Task: estimate the MACE-MPA-0 (machine-learned potential) result for Hf2SnSiO8 (Cmm2).
Answer: heat of formation -2.9 eV/atom

Q: What does revPBE give for MnCoPt3Ni3 (P-4m2)?
A: The heat of formation is -0.2 eV/atom.

Q: What does PBE+D3(BJ) give for 2H-SnS2 (P-3m1)?
A: The heat of formation is -0.5 eV/atom.
In the lab, it shows a formation enthalpy of -167 kJ/mol (298 K).

Q: What does PBEsol give for SbNbO4 (P-1) (remark: doubtful: it relaxed to a cell whose proportions differ from the given one's by over 8%)?
A: The heat of formation is -2.1 eV/atom.

Task: estimate the r2SCAN result for defect chalcopyrite mercury gallium selenide.
Answer: heat of formation -0.6 eV/atom

Q: What does PBEsol give for In5P2AsN2 (Cm)?
A: The heat of formation is 0.0 eV/atom.

Task: estimate the MACE-MPA-0 (machine-learned potential) result for In3GaAl2Sb6 (P-4m2).
Answer: heat of formation -0.1 eV/atom

Q: What does LAK give for CuAlO2 (P3m1) (remark: doubtful: it includes the strain energy of another functional's geometry)?
A: The heat of formation is -1.9 eV/atom.

Q: What does PBE+D3(BJ) give for Sn4S5Se3 (Cm) (Cm configuration, 54% heteroatomic pairs)?
A: The heat of formation is -0.5 eV/atom.

Q: What does PBEsol give for CaZn2As2 (P-3m1)?
A: The heat of formation is -0.6 eV/atom.

Q: What does vdW-DF give for Li2YBiS4 (C2/m)?
A: The heat of formation is -1.5 eV/atom.

Task: estimate the LAK result for GePbCSn (P3m1) (remark: doubtful: it includes the strain energy of another functional's geometry).
Answer: heat of formation 0.8 eV/atom